a-InGaZnO4 (low density, 5.53 g/cc), Zn atom (bonded to 4 O at 1.85 to 2.12 Å), pristine, quenched model 4 by DFT-r2SCAN (remark: such values missed their lab check; a learned potential made the glass) → ⁶⁷Zn NMR quadrupolar coupling parameter C_Q 29.4 MHz, η (EFG) 0.69